Computed values

When tetrakis(ethylmethylamido)hafnium adsorbed on pristine W(110) (simulation cell cross-section 1.13 nm²) is calculated with transition-state theory on r2SCAN+rVV10 (remark: crowded by its periodic images), the molecular desorption activation energy from the local Arrhenius slope at 250 °C is 3.83 eV, the log10 of the prefactor of molecular desorption in s⁻¹ at 250 °C is 23.9, the log10 of the molecular desorption rate constant in s⁻¹ at 150 °C is -21.7, the log10 of the molecular desorption rate constant in s⁻¹ at 250 °C is -12.9, the log10 of the molecular desorption rate constant in s⁻¹ at 350 °C is -7.0 and the log10 of the molecular desorption rate constant in s⁻¹ at 450 °C is -2.8.
When a surface Ti atom (bonded to 5 N, and to Cl of the adsorbate; 0.1 Å above the adsorbate-free surface's top heavy atom; one of 2 alike) beside the adsorbed product of the step HfCl3* → HfCl2* + Cl* (earlier: HfCl4 dissociates at its bond to Cl) on clean TiN(100) (areal coverage of 0.86 per square nanometer) is calculated with RPBE ΔSCF on r2SCAN+rVV10 geometries (remark: its lab check passed, but had no case like this; its calibration, in a metal, may not carry over; the product may have lower forms), the Ti 2p3/2 BE (vs. E_F, one-point calibration to experiment) is 455.24 eV.
We ran HSE06 on r2SCAN geometries on an O atom (neighbours Ga at 1.85 Å (which has 5 O), In at 2.18 Å (6 O), In at 2.27 Å (6 O), In at 2.45 Å (4 O); 2.81 Å from the defect) at interstitial H (charge -1; as H on metal; nearest metals In at 1.8 Å, Zn at 2.0 Å, Ga at 2.9 Å, Ga at 3.0 Å and Ga at 3.2 Å) in amorphous InGaZnO4 (remark: such values missed their lab check; a learned potential made the glass; usually not the lowest form at this charge; includes a lasting rearrangement of the glass) and found that its ¹⁷O quadrupolar coupling constant C_Q is -3.03 MHz and its asymmetry parameter η of the electric field gradient tensor is 0.45.
When the etch step *CuBr + *Br → CuBr2(g) (the Cu is an adatom, and takes Br from the terrace) on Cu(111) with 1.1 Br per nm² on its terrace (0.88 nm² cell) is calculated with r2SCAN+rVV10, the Cu-Br separation at the saddle point (bond formed in the reaction) is 3.09 angstrom, the Cu–Br separation at the saddle point (shortest of 3 bonds broken in the reaction) is 2.52 angstrom, the Cu–Br separation at the saddle point (longest of 3 bonds broken in the reaction) is 2.56 angstrom and the lower bound on the magnitude of the transition-state imaginary frequency is 43 1/cm.